Within r2SCAN, a neutral H vacancy in SrPtH4 [Immm] (36-atom cell, from the pure elements) is found to have a formation energy E_f of 1.37 eV.
A (010)-oriented surface of Y2ZnSn [P21/m] (8.4 Å thick) was studied in r2SCAN+D3(BJ)-ATM, where its computed bandgap energy equals 0.00 eV.
A Fe-for-vanadium substitution (Fe(V)) in MgV2P2O10 [C2/m] (1 in every 6 substituted) was studied in BEEF-vdW (remark: doubtful: it includes the strain energy of another functional's geometry), where its substitution energy equals 4.23 eV.
PbFe2HfO6 [Amm2] was studied in PBEsol (remark: not the ground state), where its formation energy per atom equals -1.71 eV per atom.
Within TM, a neutral Au vacancy defect (VAu) in PtPd9Au2 [P4/mmm] (pure-element reservoirs, 24-atom supercell) (remark: doubtful: it includes the strain energy of another functional's geometry) is found to have a formation energy E_f of 2.14 eV.
Within LDA, TiAsSe4 [P2/m] is found to have a density of electronic states g(E) within roughly 0.4 eV on either side of the Fermi level of 0.455 states/eV per atom.
The (010) surface of In3BAs2Sb2 [Cm] (10.5 Å film) was studied in r2SCAN, where its specific surface energy equals 0.44 J/m2.
Within r2SCAN, ScHfZr2 [Pnma] is found to have a lattice constant a of 5.632 Å, a b-axis lattice constant of 5.079 Å and a c of 13.03 Å.